1. Nd2NiO4 in Immm: r2SCAN+U modulus of elasticity in shear 66 GPa, Young modulus 173 GPa
2. ilmenite-type MgMnO3: r2SCAN+U formation energy -2.39 eV per atom
3. CsY3F10 in Fm-3m: r2SCAN meta-GGA crystallographic density Dx 4.91 g/cc, signed distance to the hull of all other phases (positive above) 5 meV per atom, cohesive energy Ec 5.85 eV per atom
4. potassium tetraperoxotantalate (K3Ta(O2)4) in I-42m: r2SCAN+rVV10 net spin moment 0.00 μ_B/atom
5. (101) SrPbIn2Ge8N14 surface in P-4: r2SCAN meta-GGA (remark: perhaps lowered by a distortion) surface formation energy 1.45 J/m2
6. GaSnF7 in Imma: HSE06 hybrid DFT calculated energy band gap 6.71 eV
7. Pd4InAl in P21/m: r2SCAN+rVV10 bulk elastic modulus 165 GPa
8. CuSbS3 in R-3: DD-r2SCANH with spin-orbit coupling offset of the lowest direct gap above the band gap computed with DD-r²SCANH 0.05 eV
9. CaVO2 in I41/amd, neutral vanadium monovacancy (v_V): r2SCAN+U change in total cell magnetization due to one vacancy 5 μ_B
10. NaAcMnWO6 in Pc: r2SCAN meta-GGA bulk elastic modulus 132 GPa
11. (111) PdPbSn surface in Cmce: r2SCAN meta-GGA (remark: perhaps lowered by a distortion) surface formation energy 0.50 J/m2
12. Ca2Ag2InV3O12 in Cc: r2SCAN meta-GGA V/N 13.9 A^3/atom